With DFT (r2SCAN), we obtain for the (001) facet of PrNiSi2 in Cmcm, no. 63 (ISPIN = 1) a work function of 3.88 eV.

Calculations on the (0001) facet of Zr4SiC2 in P63/mmc, no. 194 with DFT (r2SCAN) yield a work function of 4.49 eV.

With DFT (LDA), we obtain for the (210) facet of FeB-type HfB a work function of 4.17 eV.

Calculations on the (001) surface of Ta3Te2 in I4/mmm with rev-vdW-DF2 yield a work function of 3.95 eV.

With r²SCAN+rVV10, we obtain for the (310) facet of Zr5TaSi4 in P4/m, no. 83 a work function of 3.91 eV.

With DFT (r2SCAN), we obtain for the (113) surface of ScRh2Sn2 in Pmmn a work function of 4.20 eV.

With DFT (r2SCAN), we obtain for the (110) facet of L21 Cu2HfAl a work function of 4.51 eV.

With DFT (r2SCAN), we obtain for the (041) facet of Ta7Mo5 in Cmmm, no. 65 a work function of 4.39 eV.

With r²SCAN+rVV10, we obtain for the (221) facet of Gd3InO in Pm-3m, no. 221 a work function of 3.27 eV.

Calculations on the (10-12) facet of Nb5Ge3C in P63/mcm, no. 193 with DFT (r2SCAN) yield a work function of 3.95 eV.

With DFT (r2SCAN), we obtain for the (113) surface of Ta6W3Mo in P21/m a work function of 4.81 eV.

Calculations on the (210) surface of La3MgN in Pm-3m with r²SCAN+rVV10 yield a work function of 2.70 eV.

With DFT (r2SCAN), we obtain for the (01-12) facet of Mg7Ag2 in P-3m1, no. 164 a work function of 3.63 eV.

With DFT (r2SCAN), we obtain for the (11-3) facet of Ta3Nb2Ge4 in P21/c, no. 14 a work function of 4.27 eV.

Calculations on the (10-10) facet of AlZr3N2 in P63/mmc, no. 194 with DFT (r2SCAN) yield a work function of 3.34 eV.

Calculations on the (20-21) facet of NdDy3 in P63/mmc, no. 194 with r²SCAN+rVV10 yield a work function of 3.17 eV.

With DFT (r2SCAN), we obtain for the (001) facet of FeZn in P4/nmm, no. 129 a work function of 4.10 eV.

With DFT (r2SCAN), we obtain for the (201) facet of Ru2IrB2 in P4/mbm, no. 127 a work function of 5.01 eV.

Calculations on the (0001) surface of Fe3Co2 in R-3m with DFT (r2SCAN) yield a work function of 4.00 eV.

With DFT (r2SCAN), we obtain for the (170) facet of WAlB in Cmcm, no. 63 a work function of 4.43 eV.

With DFT (r2SCAN), we obtain for the (01-15) surface of Hf3Zr9O4 in R32 a work function of 3.27 eV.

Calculations on the (311) surface of Mn2Pd5Au5 in C2/m with r²SCAN+rVV10 yield a work function of 4.97 eV.

With DFT (r2SCAN), we obtain for the (11-20) facet of Sc2Al in P63/mmc, no. 194 a work function of 3.71 eV.

With DFT (r2SCAN), we obtain for the (012) facet of LiTa5Ru6 in Immm, no. 71 a work function of 3.85 eV.